Simulation summary

r2SCAN-D4//PBE0-D3(BJ) gives the gas-phase reaction Al(N(CH3)2)2(Me-amd) → Al(CH3NC(CH2)NCH3)(N(CH3)2) + HN(CH3)2 (Me-amd: N,N'-dimethylacetamidinate) (remark: not checked against measurements) a reaction enthalpy at 298 K of 227.7 kJ/mol.
r2SCAN on r2SCAN+rVV10 geometries gives a C atom (in C9H15Pt; bonded to H, 2 C and Pt, and to Ru of the surface; C-C 1.46 to 1.48 Å, C-Pt 2.41 Å, C-surface Ru 2.32 Å; one of 2 alike) of the adsorbed product of the step Pt(MeCp)Me3 → C9H15Pt* + H* (Pt(MeCp)Me3 dissociates at a C-H bond of the ring's methyl) on bare Ru(0001) (coverage 0.99 per nm²) (remark: the product may have lower forms) a Bader charge of C (ground state) of -0.20 e, a Bader charge of C (with the core hole, counting its charge) of -1.20 e and an adsorbate's gain of Bader electrons with the core hole (which overstates the charge transfer) of 0.81.
r2SCAN + T-matrix and Boltzmann transport predicts that a substitutional B atom in diamond cubic silicon (space group #227) (q = -1, defect density 1×10²⁰ cm⁻³, without phonon-carrier scattering) (remark: this method missed its lab check on dopants that give free carriers) has a reduction of the lattice thermal conductivity at 300 K of 22 % and an added thermal resistivity at 300 K of 1.7 m K/kW.
r2SCAN+rVV10//rev-vdW-DF2 predicts that the reaction Rh(cod)(Cp)* → Rh(cyclo[CH2CH2CHCHCH2CHCHCH])(Cp)* + H* on Rh(111) precovered with 5.1 O per nm² (1.57 nm² cell, cod: 1,5-cyclooctadiene) (remark: the same calculation in rev-vdW-DF2 missed its lab check on clean surfaces' barriers; any barrier to entering the layer is left out; the slab's lower magnetic state isn't used) has an energy of the transition state relative to the gas-phase reactant of -1.04 eV.
optB88-vdW//rev-vdW-DF2 predicts that CH3C(CH2)O* → CH3C(CH)O* + H* on Cu(111) (remark: not checked against measurements) has a reaction energy (each species adsorbed separately) of 0.45 eV.
HSE06 on r2SCAN+rVV10 geometries gives a free-standing (100) slab of nonpolar orthorhombic (Pbcn) HfO2 with 2 cation layers (pristine surface, indexed using lattice parameters 4.9, 5.7 and 5.2 Å) (remark: not checked against measurements) an energy of the crystal that it was cut from relative to the bulk monoclinic (P21/c) phase of 65.5 meV per cation.
PBEsol+SOC + Landauer transport predicts that the 59-degree asymmetric boundary where the (-9 3 4) face of one C11b WSi2 grain meets the (7 -1 -16) face of another (remark: the same calculation in r2SCAN missed its lab check on pure metals' clean boundaries; a lower structure may exist; sensitive to the cell, as the crystal has few channels) has a specific resistance of 19.1 fΩ m², a mean electron reflection probability (incident from the (-9 3 4) grain) of 71.8 %, a mean electron reflection probability (incident from the (7 -1 -16) grain) of 76.5 % and a Landauer conductance per area of 0.03874 ×10¹⁵ S/m².
a mean-field microkinetic model on r2SCAN+rVV10//rev-vdW-DF2 (worse than guessing on published processes) predicts that Mo thermal ALD on Mo(321) with MoO2Br2 as the precursor and H2 as the co-reactant (doses: 10 Pa for 2 s then 100 Pa for 10 s, with 5 s purges) (remark: this model missed its lab check; every site acts as a step edge in the model; saturation is unsure, as dense layers rebuild the surface; no growth of Mo, with solid MoBr2 favoured; that may be false, as this functional puts deposition too far uphill) has a net Mo growth per cycle (100 °C) of 0.00 atoms/nm².